DFT results

ordered Cd0.5Zn0.5Cl2, two-dimensional crystal, +1% biaxial strain in its plane by PET-OMat-S (machine-learned potential) -> energy relative to the unstrained structure 1.133 meV/atom, average in-plane stress (tensile positive) 0.438 N/m
Ga2InAlO6 [#164], +1.5% biaxial strain in the (10-10) plane by MACE-MPA-0 (machine-learned potential) -> energy relative to the unstrained structure 3.426 meV/atom, mean in-plane normal stress in the tension-positive convention 3.283 GPa
ordered AlSe0.5S0.5 [#187], -1.6% biaxial strain in the (0001) plane by PET-OMat-S+D3(BJ) (machine-learned potential) -> energy relative to the unstrained structure 4.752 meV/atom, mean in-plane normal stress in the tension-positive convention -2.118 GPa
Cd3In2GeO8 [Cm], +0.75% biaxial strain in the (001) plane by SevenNet-0 (machine-learned potential) -> energy relative to the unstrained structure 0.658 meV/atom, mean in-plane normal stress in the tension-positive convention 0.974 GPa
calcite-type GaBO3, +3% biaxial strain in the (10-10) plane by DFT-PBEsol -> energy relative to the unstrained structure 16.47 meV/atom, mean in-plane normal stress in the tension-positive convention 9.614 GPa
ordered Ta0.5Nb0.5Co3 [#123], +1.6% biaxial strain in the (001) plane, other dimensions held by DFT-PBEsol (remark: doubtful) -> energy relative to the unstrained structure 10.54 meV/atom
Al3In3N5P [#156], +2.4% biaxial strain in the (0001) plane by DFT-r2SCAN (remark: doubtful) -> energy relative to the unstrained structure 10.97 meV/atom
V2LuYO8 [#119], +1% biaxial strain in the (001) plane by PET-OMAD-S+D3(BJ) (machine-learned potential) -> energy relative to the unstrained structure 1.815 meV/atom, mean in-plane normal stress in the tension-positive convention 2.279 GPa
B1 ZrN, +0.75% uniaxial strain along [001] by PET-OMAD-S (machine-learned potential) -> energy relative to the unstrained structure 0.997 meV/atom, uniaxial tensile stress (negative in compression) 3.549 GPa
ordered CdSe0.375Te0.625 [#6], -3.6% uniaxial strain along [010], other dimensions held by DFT (LDA) -> energy relative to the unstrained structure 10.34 meV/atom, uniaxial tensile stress (negative in compression) -2.842 GPa
Co3Ge2Se2 [#166], +1.2% uniaxial strain along [0001] by PET-OMat-S (machine-learned potential) -> energy relative to the unstrained structure 0.793 meV/atom, uniaxial tensile stress (negative in compression) 1.327 GPa
HInO2 [Pmn21], +3% uniaxial strain along [001], other dimensions held by DFT-PBEsol -> energy relative to the unstrained structure 5.387 meV/atom, uniaxial tensile stress (negative in compression) 6.122 GPa
NbTa5N6 [#8], +1% uniaxial strain along [100] by PET-MAD-S 1.6 (machine-learned potential) -> energy relative to the unstrained structure 1.352 meV/atom, uniaxial tensile stress (negative in compression) 3.818 GPa
HfZr3Se8 [C2/m], +5.4% shear strain between [100] and [010] by PET-OMat-S (machine-learned potential) -> energy relative to the unstrained structure 12.59 meV/atom, shearing stress (τ) 2.865 GPa
NiCoGeSi [#6], -1% uniaxial strain along [001] by MACE-MPA-0 (machine-learned potential) -> energy relative to the unstrained structure 0.369 meV/atom, uniaxial tensile stress (negative in compression) -0.924 GPa
wurtzite AlN [P63mc], +2% uniaxial strain along [0001] by PET-OMat-S (machine-learned potential) -> energy relative to the unstrained structure 4.358 meV/atom, uniaxial tensile stress (negative in compression) 6.657 GPa
BaPI [#9], +2.4% biaxial strain in the (010) plane, other dimensions held by DFT-PBE -> energy relative to the unstrained structure 8.092 meV/atom, mean in-plane normal stress in the tension-positive convention 1.376 GPa
MoReTe4, sheet, +1.6% uniaxial strain along a shortest lattice vector by PET-OMAD-S (machine-learned potential) -> energy relative to the unstrained structure 1.820 meV/atom, σ2D (uniaxial, tensile positive) 1.112 N/m
V2CaO6 [#12], +1% uniaxial strain along [001] by SevenNet-l3i5 (machine-learned potential) -> energy relative to the unstrained structure 0.242 meV/atom, uniaxial tensile stress (negative in compression) 0.503 GPa
ScNi [#221], +3% biaxial strain in the (001) plane, other dimensions held by MACE-MPA-0 (machine-learned potential) -> energy relative to the unstrained structure 21.76 meV/atom, mean in-plane normal stress in the tension-positive convention 6.797 GPa
1T-HfSe2 [#164], +0.75% biaxial strain in the (0001) plane by DFT (LDA) -> energy relative to the unstrained structure 1.237 meV/atom, mean in-plane normal stress in the tension-positive convention 1.112 GPa
A15 PtNb3, +3% biaxial strain in the (111) plane, other dimensions held by PET-OMAD-S (machine-learned potential) -> energy relative to the unstrained structure 38.53 meV/atom, mean in-plane normal stress in the tension-positive convention 11.49 GPa
Zn2HgCdTe4 [#8], +3% uniaxial strain along [010] by DFT-PBE -> energy relative to the unstrained structure 3.727 meV/atom, uniaxial tensile stress (negative in compression) 1.234 GPa
InGa2Al3Sb6 [P31m], -1.2% uniaxial strain along [0001] by DFT-PBE -> energy relative to the unstrained structure 1.433 meV/atom, uniaxial tensile stress (negative in compression) -1.114 GPa